Calculated properties

H2O2-mediated cleavage of the Zr–N bond in aqueous solution (O–O bond preserved, oxidised zirconium nitride surface modelled as a ZrF3-NHZr(OH)3 cluster) (3 additional explicit waters, etchant concentration 1 mol/L, via initial coordination of the entering group to the metal) was studied in r2SCAN-D4/SMD//B3LYP-D4 (remark: this method missed its lab check; includes the metal's uptake of water; the metal may hold too few waters; forms with a further bridge, which can be much lower, were left out), where its relative Gibbs energy ΔG of INT2 (bond uncleaved, incoming non-water group bound to the metal, 25 °C, separated reactants as zero) equals -193.3 kJ/mol and its Gibbs free energy of TS3 (Zr-N bond cleavage and H transfer) relative to the separated reactants at 25 °C equals -135.4 kJ/mol.